First-principles data

According to PET-MAD, by classical dynamics, anatase-type SnO2 (I41/amd) (element: O, temperature: 1200, vacancies: 2) has a log σ_ion (or upper bound) for O from uMLIP MD at T = 1200 K and 2% O-site vacancy concentration of -1.23 S/cm.